Simulation summary

With harmonic transition-state theory on RPBE//rev-vdW-DF2, we obtain for the reaction RuCp2* + H* → Ru(Cp)* + CpH* on Ru(0001) (remark: the path may rise further; only an estimate, as no saddle converged) a log10 of the forward rate constant in s⁻¹ (200 °C, per site at unit coverages) of 4.9, a log10 of the forward rate constant in s⁻¹ (300 °C, per site at unit coverages) of 6.2, a log10 of the forward rate constant in s⁻¹ (400 °C, per site at unit coverages) of 7.1 and a log10 of the backward rate constant in s⁻¹ (300 °C, per site at unit coverages) of -3.9.

Calculations on the reaction Mo(acac)* → Mo(CH3C(O)CC(CH3)O)* + H* on Mo(110) (acac: acetylacetonate) with harmonic transition-state theory on r2SCAN+rVV10//rev-vdW-DF2 (remark: the same calculation in rev-vdW-DF2 missed its lab check on barriers) yield a log10 of the forward rate constant in s⁻¹ (200 °C) of 8.0, a log10 of the forward rate constant in s⁻¹ (300 °C) of 8.9, a log10 of the forward rate constant in s⁻¹ (400 °C) of 9.6 and a log10 of the backward rate constant in s⁻¹ (300 °C, per site at unit coverages) of 4.1.